Within PBE0-D3(BJ)/SMD//B3LYP-D4 with no outer waters, the aqueous half-reaction [RuOF3(OH)(H2O)] + 2 H⁺ + 2 e⁻ ⇌ [RuF3(OH)(H2O)2] (remark: the same calculation in ωB97M-V/SMD missed its lab check; the method's mean absolute error on like measurements is 0.38 V) is found to have an E⁰ vs. standard hydrogen electrode of 1.64 V.
Within r2SCAN+rVV10, a full inhibitor layer of butyl(dimethylamino)dimethylsilane (bound by SiMe2(nBu)(NMe2) → SiC8H20N* + ½ H2) on clean copper (111) surface (surface cell area 1.48 nm², 1.3 molecules nm⁻²) is found to have a mean C-Cu bond length to the surface of 2.25 Å, a mean N-Cu bond length to the surface of 2.27 Å, a mean q$_{B}$ of the largest adsorbed fragment of each molecule of -0.42 e and a Δμ$_{z}$ of the cell relative to the uninhibited surface, with z along the outward normal and positive meaning positive end outward of 1.24 e Å.